With HSE06, we obtain for a (010) slab of Au2Ag6Sb (gold silver antimonide) (space group Immm, #71) (slab thickness = 13.0 Å) a DOS near EF (about ±0.2 eV) of 0.279 states/eV per atom.

With r²SCAN, we obtain for the (100) intermetallic CrIr surface (space group Pmma, #51) (slab thickness = 10.4 Å) a DOS near EF (about ±0.2 eV) of 1.007 states/eV per atom.

With LDA, we obtain for InBi2Te4 (indium bismuth telluride) (space group R-3m, #166) a DOS near EF (about ±0.2 eV) of 0.484 states/eV per atom.

Calculations on the (010) intermetallic MoIr2 surface (space group Cmcm, #63) (slab thickness = 14.3 Å) with r2SCAN+rVV10+SOC yield a DOS near EF (about ±0.2 eV) of 0.917 states/eV per atom.

Calculations on Rh2PdSi2 (rhodium palladium silicide) (space group P4/mbm, #127) with r2SCAN+D3(BJ)-ATM yield a DOS near EF (about ±0.2 eV) of 0.365 states/eV per atom.

Calculations on the (110) intermetallic PdCuZnAl surface (space group P4mm, #99) (slab thickness = 12.9 Å) with HISS (remark: doubtful) yield a DOS near EF (about ±0.2 eV) of 0.247 states/eV per atom.

Calculations on CoMoAs2 (space group P63/mmc) with HSE06 yield a DOS near EF (about ±0.2 eV) of 0.403 states/eV per atom.

With HSE06, we obtain for Mg2PtSn (space group P4/mmm) (remark: doubtful) a DOS near EF (about ±0.2 eV) of 0.283 states/eV per atom.

Calculations on Ba2PtSi (barium platinum silicide) (space group R3m, #160) with r2SCAN+SOC yield a DOS near EF (about ±0.2 eV) of 0.749 states/eV per atom and an average vF of 2.872 10⁵ m/s.

With HSE06, we obtain for the (11-20) surface of Co4Pd (space group R-3m) (6.3 Å film) (remark: doubtful: the cells may be in different spin or electronic states, so their differences needn't come from the stated change) a DOS near EF (about ±0.2 eV) of 0.166 states/eV per atom, a spin polarization P close to the Fermi level of 58.20 % and a largest single-site spin moment (m_max) of 2.268 μ_B.

With HSE06, we obtain for the (110) intermetallic SrCa4Mg surface (space group P4/mmm, #123) (slab thickness = 8.5 Å) a DOS near EF (about ±0.2 eV) of 0.900 states/eV per atom.

Calculations on a film with its surfaces parallel to the (100) planes of intermetallic RuIn3 (~7 Å thick, outermost In replaced by Pb) with LDA yield a DOS near EF (about ±0.2 eV) of 0.808 states/eV per atom.

With LDA, we obtain for the (0001) intermetallic Ta2Nb5 surface (space group R-3m, #166) (slab thickness = 13.3 Å) a DOS near EF (about ±0.2 eV) of 1.234 states/eV per atom.

Calculations on MnPt7Si2 (manganese platinum silicide) (space group I4/mmm, #139) with HSE12s (remark: not the ground state) yield a DOS near EF (about ±0.2 eV) of 0.328 states/eV per atom, a spin polarization P close to the Fermi level of -16.59 % and a largest single-site spin moment (m_max) of 4.553 μ_B.

With HSE06, we obtain for a (11-20) slab of BaSrPtGe (barium strontium platinum germanide) (space group R3m, #160) (slab thickness = 4.4 Å) (remark: doubtful) a DOS near EF (about ±0.2 eV) of 0.728 states/eV per atom.

With r2SCAN+SOC, we obtain for the (001) intermetallic Au5Ag2In3 surface (space group C2/c, #15) (slab thickness = 7.7 Å) a DOS near EF (about ±0.2 eV) of 0.360 states/eV per atom.

With r²SCAN, we obtain for Sc4GeTe4 (space group C2/m, #12) a DOS near EF (about ±0.2 eV) of 0.088 states/eV per atom.

Calculations on a film with its surfaces parallel to the (001) planes of intermetallic AuCuIn (approximately 14 Å thick, indexed in the unit cell of the ordered structure) with PBEsol+D3(BJ) yield a DOS near EF (about ±0.2 eV) of 0.319 states/eV per atom.

With PBEsol, we obtain for the (110) intermetallic PtPd5Ag4 surface (space group P4/mmm, #123) (slab thickness = 5.9 Å) a DOS near EF (about ±0.2 eV) of 0.993 states/eV per atom.

With r²SCAN, we obtain for the (110) intermetallic V3Ru surface (space group Fm-3m, #225) (slab thickness = 4.2 Å) (remark: doubtful) a DOS near EF (about ±0.2 eV) of 0.951 states/eV per atom.

With mBEEF, we obtain for the (10-11) surface of Pt7Ag6 (space group R-3m) (13.5 Å film) a DOS near EF (about ±0.2 eV) of 0.541 states/eV per atom.

With PBEsol, we obtain for the (10-10) intermetallic Zr3IrRh2Zn3 surface (space group P-62m, #189) (slab thickness = 6.3 Å) a DOS near EF (about ±0.2 eV) of 0.610 states/eV per atom.

Calculations on AlSb (space group Cm) with HSE06 (remark: doubtful) yield a DOS near EF (about ±0.2 eV) of 0.250 states/eV per atom.

With rev-vdW-DF2, we obtain for the (010) intermetallic TiAl5 surface (space group C2/m, #12) (slab thickness = 12.8 Å) a DOS near EF (about ±0.2 eV) of 0.578 states/eV per atom.

Calculations on the (10-10) surface of LaScPd2Ga2 (space group P-3m1) (11.5 Å film) with PBEsol (remark: doubtful) yield a DOS near EF (about ±0.2 eV) of 0.808 states/eV per atom.

With r²SCAN, we obtain for the (100) Rh2BaGeP surface (space group I4mm, #107) (slab thickness = 8.0 Å) a DOS near EF (about ±0.2 eV) of 0.445 states/eV per atom.

Calculations on the (10-10) surface of Ca2YGa6 (space group P6/mmm) (12.7 Å film) with r²SCAN (remark: doubtful) yield a DOS near EF (about ±0.2 eV) of 0.430 states/eV per atom.

Calculations on intermetallic Rh4PtAl5 (space group P4/mmm, #123) with PBEsol yield a DOS near EF (about ±0.2 eV) of 0.275 states/eV per atom, a Hill-averaged shear modulus GH of 87.48 GPa, a VRH Young's modulus of 230.4 GPa, a single-crystal elastic constant C11 of 318.0 GPa, a single-crystal elastic constant C12 of 141.7 GPa and a single-crystal elastic constant C13 of 176.6 GPa.

With r2SCAN+rVV10, we obtain for a (100) slab of BaMnFeP2 (barium manganese iron phosphide) (space group I-4m2, #119) (slab thickness = 7.6 Å) a DOS near EF (about ±0.2 eV) of 0.391 states/eV per atom, a spin polarization P close to the Fermi level of 51.62 % and a largest single-site spin moment (m_max) of 3.147 μ_B.

With HSE06, we obtain for a two-dimensional crystal of GeSbTe3 (space group R3m, #160) (3 ML) a DOS near EF (about ±0.2 eV) of 0.385 states/eV per atom.

Calculations on the (100) intermetallic Sc2Pd2Ag surface (space group P4/mbm, #127) (slab thickness = 7.3 Å) with HISS (remark: doubtful) yield a DOS near EF (about ±0.2 eV) of 0.850 states/eV per atom.

Calculations on a (10-10) film of Pd4Cu3Ga2 (about 7 Å thick (on the ordered crystal's own axes), with Mn for the outermost Cu) with r²SCAN yield a DOS near EF (about ±0.2 eV) of 0.382 states/eV per atom and a largest single-site spin moment (m_max) of 4.265 μ_B.